When the reaction Cl* + MoOCl4 → MoOCl5* (bound by one of its O in the place of that Cl) on Cl-covered m-HfO2(-111) (terminal: 2.3 nm⁻², bridging: 6.9 nm⁻²) (lateral cell area: 1.31 nm²) is calculated with r2SCAN+rVV10 (remark: includes the strain of a crowded layer), the length of the new Mo-Cl bond in the product is 2.32 angstrom and the length of the new O-Hf bond in the product is 2.14 angstrom.

When C at an interstitial site (C_i) in β-gallia (μ_tot(q = 0) = 0 μB, μ_tot(q = -1) = 1 μB, q = 0 in a metastable atomic configuration) is calculated with DD-r2SCAN, the transition level ε(-/0) measured from the VBM is 4.37 eV and the transition level ε(-/0) measured down from the CBM is 1.17 eV.

We ran harmonic transition-state theory on rev-vdW-DF2 on the reaction Mo(C6H6)2* → Mo(cyclo[CCHCHCHCHCH])(C6H6)* + H* on Si-terminated tetragonal MoSi2(112) (remark: this method missed its lab check on barriers; the barrier may be too low, as DFT didn't follow the whole path; no saddle, as the path falls straight to the products) and found that its log10(kf/s⁻¹) at 200 °C is 8.8, its log10(kf/s⁻¹) at 300 °C is 9.5, its log10(kf/s⁻¹) at 400 °C is 10.0, its 300 °C reverse rate constant per site at unit coverages, log10(k/s⁻¹) is -9.7 and its log10 of the reaction probability per gas-surface collision at 300 °C is 0.0.

When an In atom (bonded to 6 O; to 5 O without the defect; 3.80 Å from the defect) at an O vacancy holding one H (charge +1; as H on metal; the missing O was bonded to 4 In; nearest metals In at 2.1 Å, In at 2.2 Å, In at 2.3 Å, In at 2.6 Å and In at 3.5 Å) in amorphous In-Ga-Zn oxide (In:Ga:Zn = 10:1:1) is calculated with HSE06 on r2SCAN geometries (remark: such values missed their lab check, which had only other elements; a learned potential made the glass; the sign means little, as η is near 1), the QCC C_Q for In-115 is -370 MHz.

We ran ωB97X-D3(BJ) on gaseous CuF(vtms)⁻ (doublet, anion of: fluoro(vinyltrimethylsilane)copper) and found that its Cu–F distance is 1.846 angstrom, its smallest copper–carbon internuclear separation (central atom to ligand) is 1.974 angstrom, its maximum centre-to-ligand Cu–C distance is 2.146 angstrom and its F-Cu-vtms angle is 162 degrees.

We ran rev-vdW-DF2 on cyclo[CH(CH(CH3)2)CH2CH2CH(CH3)CH2CH2] adsorbed on Ru(0001) (remark: this method missed its lab check on binding energies) and found that its harmonic Gibbs free energy of adsorption at 10 Pa and 200 °C is 0.11 eV, its harmonic Gibbs free energy of adsorption at 10 Pa and 300 °C is 0.38 eV and its harmonic Gibbs free energy of adsorption at 10 Pa and 400 °C is 0.64 eV.

We ran HSE06 on isolated bromine adatom on an unsupported 2H-WSe2 monolayer (remark: such sites, shapes and spins missed their lab check) and found that its overall spin moment when the charge is +1 is 0.0 Bohr magnetons, its shortest Br–Se interatomic distance at charge +1 is 2.34 angstrom, its perpendicular height of the Br atom above the sheet's outermost atomic plane for q = +1 is 2.17 angstrom, its Bader charge of Br for the defect in charge state +1 is -0.13 e, its overall spin moment when the charge is 0 is 1 Bohr magnetons and its shortest Br–Se interatomic distance at charge 0 is 2.75 angstrom.

We ran HSE06 on V_O in a-In-Ga-Zn-O (In:Ga:Zn = 1:3:2) (sample #6, 168 atoms) (remark: a learned potential made the glass; not checked against measurements) and found that its minimax barrier for long-range diffusion starting at the lowest-energy site, charge state +2 is 1.70 eV.